Ti2CN (Pmmn, no. 59)
functional: DFT-LDA
theoretical band gap: 0.00 eV